Formula; Space group; Theory; Remark; Result
HgMgSe₄Zn₂; I4̄2m, #121; r2SCAN and r2SCAN+rVV10; signs depend on the cell's orientation; "electro-optical coefficient r63 -5.25 pm/V; electro-optical coefficient r41 -4.69 pm/V"
sodium nitrite; Imm2, #44; r2SCAN meta-GGA; signs depend on the cell's orientation; "electro-optical coefficient r23 -2.26 pm/V; electro-optical coefficient r42 -2.16 pm/V; electro-optical coefficient r33 -2.14 pm/V; electro-optical coefficient r51 -0.73 pm/V; electro-optical coefficient r13 -0.64 pm/V"
Nb₂O₁₁Sr₆; P1, #1; r2SCAN meta-GGA; signs depend on the cell's orientation; "electro-optical coefficient r23 -0.20 pm/V; electro-optical coefficient r52 0.19 pm/V; electro-optical coefficient r13 0.19 pm/V; electro-optical coefficient r12 -0.17 pm/V; electro-optical coefficient r11 -0.13 pm/V; electro-optical coefficient r41 -0.13 pm/V"
Bi₂La₄O₉; P1, #1; r2SCAN meta-GGA; signs depend on the cell's orientation; "electro-optical coefficient r33 -2.43 pm/V; electro-optical coefficient r12 -2.26 pm/V; electro-optical coefficient r62 -2.19 pm/V; electro-optical coefficient r63 1.40 pm/V; electro-optical coefficient r43 1.18 pm/V; electro-optical coefficient r31 -1.02 pm/V"
O₇ScSi₂Y; C2, #5; r2SCAN meta-GGA; signs depend on the cell's orientation; "electro-optical coefficient r32 0.98 pm/V; electro-optical coefficient r41 -0.98 pm/V; electro-optical coefficient r43 0.79 pm/V; electro-optical coefficient r52 -0.70 pm/V; electro-optical coefficient r63 -0.61 pm/V; electro-optical coefficient r61 -0.59 pm/V"
half-Heusler HfCoBi; F-43m; r2SCAN meta-GGA; signs depend on the cell's orientation; electro-optical coefficient r41 0.44 pm/V
In₂Mg₃Se₆; R3, #146; r2SCAN and r2SCAN+rVV10; signs depend on the cell's orientation; "electro-optical coefficient r33 -2.87 pm/V; electro-optical coefficient r11 -1.93 pm/V; electro-optical coefficient r13 1.68 pm/V; electro-optical coefficient r51 0.85 pm/V; electro-optical coefficient r22 -0.14 pm/V; electro-optical coefficient r41 0.10 pm/V"
gamma-manganese tetraphosphide; -; r2SCAN meta-GGA; signs depend on the cell's orientation; "electro-optical coefficient r21 -0.20 pm/V; electro-optical coefficient r62 -0.20 pm/V; electro-optical coefficient r13 -0.13 pm/V; electro-optical coefficient r51 -0.02 pm/V"
In2SnTe4; I-4; r2SCAN and r2SCAN+rVV10; signs depend on the cell's orientation; "electro-optical coefficient r41 -18.6 pm/V; electro-optical coefficient r63 -4.97 pm/V; electro-optical coefficient r51 -2.38 pm/V; electro-optical coefficient r13 -0.85 pm/V"
AlCuGeS₄; I4̄, #82; r2SCAN meta-GGA; signs depend on the cell's orientation; "electro-optical coefficient r41 3.01 pm/V; electro-optical coefficient r63 2.43 pm/V; electro-optical coefficient r51 -2.01 pm/V; electro-optical coefficient r13 -1.78 pm/V"
As₃Be₂PSi₂; C2, #5; r2SCAN meta-GGA; signs depend on the cell's orientation; "electro-optical coefficient r32 0.48 pm/V; electro-optical coefficient r22 -0.03 pm/V"
F₁₇La₅Sr; P1, #1; r2SCAN meta-GGA; signs depend on the cell's orientation; "electro-optical coefficient r11 0.17 pm/V; electro-optical coefficient r21 -0.16 pm/V; electro-optical coefficient r52 -0.15 pm/V; electro-optical coefficient r12 0.14 pm/V; electro-optical coefficient r53 0.14 pm/V; electro-optical coefficient r22 0.06 pm/V"
Sr4Bi2O; I4mm; r2SCAN and r2SCAN+rVV10; signs depend on the cell's orientation; "electro-optical coefficient r13 3.17 pm/V; electro-optical coefficient r51 1.21 pm/V; electro-optical coefficient r33 -0.69 pm/V"
F₇HfLa; P2₁, #4; r2SCAN meta-GGA; signs depend on the cell's orientation; "electro-optical coefficient r22 -0.35 pm/V; electro-optical coefficient r32 -0.33 pm/V; electro-optical coefficient r52 -0.23 pm/V; electro-optical coefficient r43 -0.21 pm/V; electro-optical coefficient r61 -0.15 pm/V; electro-optical coefficient r12 -0.13 pm/V"
MgO₆Rh₂Sn; R3, #146; r2SCAN meta-GGA; signs depend on the cell's orientation; "electro-optical coefficient r33 -2.81 pm/V; electro-optical coefficient r22 0.80 pm/V; electro-optical coefficient r13 -0.59 pm/V; electro-optical coefficient r11 -0.48 pm/V; electro-optical coefficient r51 -0.17 pm/V; electro-optical coefficient r41 -0.06 pm/V"
AgCaSb; P6₃mc, #186; r2SCAN and r2SCAN+rVV10; signs depend on the cell's orientation; "electro-optical coefficient r13 -5.06 pm/V; electro-optical coefficient r51 -2.26 pm/V; electro-optical coefficient r33 1.21 pm/V"